Calculated properties

1. a-InGaZnO₄ cooled at a rate of 270 × 10¹² K/s, In atom (neighbours O at 2.12, 2.15, 2.18, 2.21, 2.28 and 2.28 Å; nearest metal Zn at 3.05 Å; 5.17 Å from the defect) at an O vacancy (charge +1; the missing O was bonded to 2 In and 1 Ga; nearest metals In at 1.1 Å, In at 2.4 Å, Ga at 2.9 Å, Ga at 3.3 Å and Zn at 3.7 Å): HSE06 on r²SCAN geometries (remark: not checked against measurements; a learned potential made the glass; the structure isn't a minimum in HSE06; this method's Ga and In couplings were 30 to 70% too small in two measured radicals; the isotropic part lacks core polarization; this form is never the stable one in HSE06) A_iso(¹¹⁵In) 34.6 MHz, principal value of A(¹¹⁵In) with the smallest magnitude 33.6 MHz, principal value of A(¹¹⁵In) with the second-largest magnitude 33.8 MHz, principal value of A(¹¹⁵In) with the largest magnitude 36.3 MHz